Hf2Fe3Co (R-3m) / r²SCAN / density 11.26 g/cm³ / energy above competing phases 23 meV/atom / cohesive energy 5.50 eV/atom / states at Fermi level 0.53 per eV per atom
CuAlSnF7 (P1) / r2SCAN+rVV10 / density 4.70 g/cm³ / energy above competing phases 66 meV/atom / cohesive energy 4.60 eV/atom / states at Fermi level 0.05 per eV per atom
Ta8MnB18 (R-3m) / r²SCAN / density 11.52 g/cm³ / energy above competing phases 60 meV/atom / cohesive energy 7.26 eV/atom / states at Fermi level 0.25 per eV per atom
LaMnFeCrN4 (Pmm2) / r2SCAN+rVV10 / density 6.80 g/cm³ / energy above competing phases 109 meV/atom / cohesive energy 5.27 eV/atom / states at Fermi level 0.28 per eV per atom
CaLa3Mg5 (P-6m2) / r²SCAN / density 3.50 g/cm³ / energy above competing phases 41 meV/atom / cohesive energy 2.58 eV/atom / states at Fermi level 0.83 per eV per atom
AuIn2Bi (P-3m1) / r2SCAN+rVV10 / density 10.09 g/cm³ / energy above competing phases 43 meV/atom / cohesive energy 3.09 eV/atom / states at Fermi level 0.38 per eV per atom
TaSe (P21/m) / r2SCAN+rVV10 / density 10.61 g/cm³ / energy above competing phases 26 meV/atom / states at Fermi level 0.40 per eV per atom
RhTe3 (Pnnm) / r²SCAN / density 7.68 g/cm³ / energy above competing phases -1 meV/atom / cohesive energy 3.42 eV/atom / states at Fermi level 0.06 per eV per atom
SrIrGa (P4/nmm) / r²SCAN / density 8.12 g/cm³ / energy above competing phases -8 meV/atom / cohesive energy 4.53 eV/atom / states at Fermi level 0.12 per eV per atom
NaFeGa4O8 (P2/m) / r2SCAN+U / density 5.41 g/cm³ / energy above competing phases 17 meV/atom
CuMgFeO3 (P21/c) / r2SCAN+U / density 4.92 g/cm³ / energy above competing phases 27 meV/atom
CoNi2 (P-3m1) / r²SCAN / density 9.23 g/cm³ / energy above competing phases 14 meV/atom / cohesive energy 4.68 eV/atom / states at Fermi level 0.98 per eV per atom